{"formula": "Ti3Sn", "sg": "Pm-3m, no. 221", "case": "-1.6% biaxial strain in the (001) plane", "xc": "vdW-DF2", "avg. Fermi velocity vF [10⁵ m/s]": 1.695, "E_strain [meV per atom]": 2.319, "direction-averaged in-plane stress σip (positive for tension) [GPa]": -0.985}
{"formula": "CaIn2Sb", "sg": "P4/mmm, no. 123", "case": "at 3 GPa", "xc": "AM05", "remark": "doubtful", "avg. Fermi velocity vF [10⁵ m/s]": 7.715}
{"formula": "NiAs-type ScTe", "case": "-1% biaxial strain in the (10-10) plane", "xc": "r²SCAN", "remark": "doubtful", "avg. Fermi velocity vF [10⁵ m/s]": 2.963}
{"formula": "CuSnBi", "sg": "I4mm, no. 107", "xc": "rVV10", "remark": "doubtful", "avg. Fermi velocity vF [10⁵ m/s]": 7.932}
{"formula": "BaSrRhSi", "sg": "R3m, no. 160", "xc": "LDA", "remark": "doubtful", "avg. Fermi velocity vF [10⁵ m/s]": 2.756}
{"formula": "B2 YbZn", "sg": "Pm-3m", "xc": "LDA", "avg. Fermi velocity vF [10⁵ m/s]": 2.605}
{"formula": "LiBi", "sg": "P63/mmc, no. 194", "xc": "TPSS", "avg. Fermi velocity vF [10⁵ m/s]": 6.335, "relative energy E_rel (reference: P4/mmm structure) [meV per atom]": 186.3}
{"formula": "alpha-Ta2C", "sg": "P-3m1, no. 164", "case": "-3% biaxial strain in the (10-10) plane", "xc": "v2-sregTM", "remark": "doubtful", "avg. Fermi velocity vF [10⁵ m/s]": 4.252}
{"formula": "Si", "sg": "I4/mmm, no. 139", "xc": "HSE06", "remark": "doubtful", "avg. Fermi velocity vF [10⁵ m/s]": 19.79}
{"formula": "Ag2NiAu", "sg": "P4/mmm", "case": "at 3 GPa", "xc": "PBEsol", "avg. Fermi velocity vF [10⁵ m/s]": 4.737}
{"formula": "VPd3", "sg": "Pm-3m, no. 221", "case": "-0.5% biaxial strain in the (001) plane", "xc": "PBEsol", "remark": "doubtful", "avg. Fermi velocity vF [10⁵ m/s]": 2.118}
{"formula": "FeRh2Ge", "sg": "Fm-3m, no. 225", "case": "on the lattice of FeCo2Ge", "xc": "PBEsol", "avg. Fermi velocity vF [10⁵ m/s]": 2.011, "spin polarization near EF [%]": -81.59, "maximum spin magnetic moment on a single atom [μ_B]": 2.623}